Simulation summary

1. tetragonal K5AgO2Se [P4/mmm, No. 123]: HISS computed band-gap energy 3.30 eV
2. hexagonal Ni5Cu [P-6m2, No. 187]: EAM (force field) Voigt–Reuss–Hill shear modulus 71.66 GPa, E_Hill 185.0 GPa, elastic stiffness coefficient c11 285.0 GPa, elastic stiffness coefficient c12 125.8 GPa, elastic stiffness coefficient c13 68.64 GPa, elastic stiffness coefficient c33 246.1 GPa
3. TiSeS4 [P2/m]: rev-vdW-DF2 heat of formation -0.65 eV atom⁻¹
4. rhombohedral GdSiO [R-3m, No. 166]: r²SCAN heat of formation -2.32 eV atom⁻¹
5. Cu2HgGeSe2Te2 [Amm2]: PBEsol heat of formation -0.13 eV atom⁻¹
6. tetragonal Ca2Li4Zn3Ga [P-4m2, No. 115], lattice parameters set to Ca2Au4Zn3Ga values: LDA (remark: doubtful) density of states within about 0.2 eV of the Fermi energy 0.534 states/eV per atom
7. tetragonal Sc4MoIr3 [I4/mmm, No. 139]: MS1 (remark: doubtful) spin polarization near the Fermi level -43.44 %, maximum atom-resolved spin moment 1.185 μ_B
8. monoclinic C6F4I2 [P21/c, No. 14], at 1.5 GPa: HSE06+D3 maximum first-shell C–neighbour separation r_max 1.383 angstrom, volume change -12.27 %
9. trigonal CaH2S2 [P-3m1, No. 164]: r2SCAN+rVV10 heat of formation -1.09 eV atom⁻¹
10. trigonal Hg6S2SeTe3 [P3m1, No. 156]: OFR2 computed band-gap energy 0.00 eV
11. monoclinic C6H6INO [P21, No. 4], at 0.5 GPa: GAM (remark: doubtful) electron band mass 5.02 m0
12. Cd2Mn2SSe3 [P1], +2.4% uniaxial strain along [001], other dimensions held: TPSS net spin moment 0.00 μB/atom
13. tetragonal Ni4Cu3Zn [I4/mmm, No. 139], -2.4% biaxial strain in (100), no Poisson relaxation: MGGAC (remark: doubtful: the average over energy may be far from the value at the Fermi level itself, and can even change the other way) density of states within about 0.2 eV of the Fermi energy 0.985 states/eV per atom
14. cubic CsCoO2 [Fd-3m, No. 227]: r²SCAN D_calc 4.900 g/cm3, mean nearest-neighbour distance 2.252 angstrom, unit-cell edge length a 8.466 angstrom, average nearest-neighbor distance at the 4-coordinate Co site 1.833 angstrom
15. Pb3Au2Hg2Sb4 [P-3m1], on the lattice of Ca3Au2Hg2Sb4: LDA (remark: doubtful: the average over energy may be far from the value at the Fermi level itself, and can even change the other way) density of states within about 0.4 eV of the Fermi energy 0.325 states/eV per atom
16. ordered SnSe0.5Te0.5, isolated sheet, ε_biax = +2% in plane: HSE12s conduction band minimum below the vacuum level 3.38 eV
17. rhombohedral PdAu [R-3m, No. 166]: r2SCAN+rVV10 density of states within about 0.2 eV of the Fermi energy 0.630 states/eV per atom, Fermi-surface average of vF 5.192 10⁵ m/s
18. tetragonal MoRh [P4/mmm, No. 123], (001) plane strained biaxially by -0.8%: MN12-SX computed band-gap energy 0.00 eV; vs expt.: unstrained MoRh (phase not stated): band gap = 0 eV (a metal, no gap)
19. tetragonal MgHgGe2P4 [I-4, No. 82], uniaxial strain ∥ [001]: +1.2%: LAK optical absorption threshold at 10 per micron 2.430 eV, reflectivity at 589 nm 33.54 %, index of refraction n for 589 nm light 3.747, k (589 nm) 0.137, index of refraction n for 193 nm light 1.732, k (193 nm) 2.355
20. cubic Ba2HgMoO6 [Fm-3m, No. 225]: r2SCAN+rVV10 electron band mass 2.72 m0
21. trigonal Zr2PtS6 [P-3m1, No. 164]: HSE06+D3(BJ) average volume per atom 19.9 Å3/atom
22. triclinic Cd2Zn2Hg2S3Se3 [P1, No. 1], ordering with P1 symmetry, 56% of pairs unlike: HSE06 (remark: doubtful: it includes the strain energy of another functional's geometry) energy relative to the Cm ordering -0.082 meV/atom
23. MgNi2Si3 [I4/mmm]: PET-OMat-S (machine-learned potential) elastic stiffness coefficient c44 26.69 GPa, ν_VRH 0.382, longitudinal wave speed cL in a polycrystal 5.930 km/s, speed of sound (shear waves, polycrystal) 2.591 km/s, Debye temperature from elastic wave velocities 358.6 K
24. cubic nickel diselenide [Pa-3, No. 205]: PBEsol bulk modulus B0 110 GPa
25. tetragonal YAu2SnAl [P4/nmm, No. 129], lattice parameters set to YAu2GaAl values: r²SCAN reflectivity at 589 nm 47.26 %, index of refraction n for 589 nm light 2.858, k (589 nm) 2.607, index of refraction n for 193 nm light 1.235, k (193 nm) 1.973
26. tetragonal Ba6SiGeO2 [I-42m, No. 121], uniaxial strain ∥ [110]: -3%: r²SCAN average volume per atom 30.3 Å3/atom
27. orthorhombic KIn3I4 [Cmmm, No. 65]: PBEsol heat of formation -0.80 eV atom⁻¹
28. rhombohedral ScGe3S6H3 [R3m, No. 160]: PBEsol directionally averaged hole effective mass (harmonic mean) 1.312 m0
29. trigonal Eu2H3F [P-3m1, No. 164]: PBEsol lowest optical phonon frequency at Γ (imaginary shown as negative) 76.36 1/cm
30. orthorhombic C10H6P4O4 [Fmmm, No. 69]: HISS electron band mass 0.20 m0
31. LiBeP [P63/mmc]: r²SCAN (remark: doubtful) c-axis lattice parameter 7.425 angstrom
32. tetragonal Cd4SSe2Te [P-4m2, No. 115], uniaxial strain ∥ [001]: -1%: HSE06 avg. transverse strain εT 0.389 %